{"compound": "Tb2OsAl4Si2", "space_group": "I4/mmm", "method": "r2SCAN meta-GGA", "formation energy per atom [eV/atom]": -0.66}
{"compound": "Sc2MgIr3", "space_group": "Cmmm", "method": "r2SCAN meta-GGA", "formation energy per atom [eV/atom]": -0.90}